We ran r²SCAN on huntite-type NdGa₃(BO₃)₄ (temp. 600 K) and found that its phonon frequency at which cumulative κ_lat reaches 50% of the total is 95 cm-1 and its phonon frequency at which cumulative κ_lat reaches 90% of the total is 275 cm-1.

When melilite-type La₂Be₂GeO₇ (temp. 600 K) is calculated with r²SCAN, the phonon frequency at which cumulative κ_lat reaches 50% of the total is 56 cm-1 and the phonon frequency at which cumulative κ_lat reaches 90% of the total is 167 cm-1.

When double perovskite Sr₂YNbO₆ (temp. 300 K) is calculated with r²SCAN, the phonon frequency at which cumulative κ_lat reaches 50% of the total is 60 cm-1 and the phonon frequency at which cumulative κ_lat reaches 90% of the total is 204 cm-1.

We ran r²SCAN on Ba₂Lu₂O₅ in Ima2 (temp. 300 K) and found that its phonon frequency at which cumulative κ_lat reaches 50% of the total is 37 cm-1 and its phonon frequency at which cumulative κ_lat reaches 90% of the total is 142 cm-1.

We ran r²SCAN on melilite-type Y₂Be₂GeO₇ (temp. 300 K) and found that its phonon frequency at which cumulative κ_lat reaches 50% of the total is 62 cm-1 and its phonon frequency at which cumulative κ_lat reaches 90% of the total is 198 cm-1.

We ran r²SCAN on gittinsite (CaZrSi₂O₇) (temp. 600 K) and found that its phonon frequency at which cumulative κ_lat reaches 50% of the total is 119 cm-1 and its phonon frequency at which cumulative κ_lat reaches 90% of the total is 490 cm-1.

When Li₂ZrN₂ in P3̄m1 (temp. 300 K) is calculated with r²SCAN, the phonon frequency at which cumulative κ_lat reaches 50% of the total is 106 cm-1 and the phonon frequency at which cumulative κ_lat reaches 90% of the total is 318 cm-1.

When Sr₂Re₆S₁₁ in R3̄c (temp. 300 K) is calculated with r²SCAN, the phonon frequency at which cumulative κ_lat reaches 50% of the total is 31 cm-1 and the phonon frequency at which cumulative κ_lat reaches 90% of the total is 78 cm-1.

When Cs₆CaS₄ in P6₃mc (temp. 300 K) is calculated with r2SCAN+rVV10, the phonon frequency at which cumulative κ_lat reaches 50% of the total is 16 cm-1 and the phonon frequency at which cumulative κ_lat reaches 90% of the total is 46 cm-1.

We ran r2SCAN+U on delafossite CuFeO₂ (temp. 300 K) and found that its phonon frequency at which cumulative κ_lat reaches 50% of the total is 65 cm-1 and its phonon frequency at which cumulative κ_lat reaches 90% of the total is 189 cm-1.

We ran r²SCAN on V₃B₄ in Immm (temp. 600 K) and found that its phonon frequency at which cumulative κ_lat reaches 50% of the total is 156 cm-1 and its phonon frequency at which cumulative κ_lat reaches 90% of the total is 256 cm-1.

We ran r2SCAN+rVV10 on CuCd₂GaTe₄ in I4̄2m (temp. 300 K) and found that its phonon frequency at which cumulative κ_lat reaches 50% of the total is 27 cm-1 and its phonon frequency at which cumulative κ_lat reaches 90% of the total is 72 cm-1.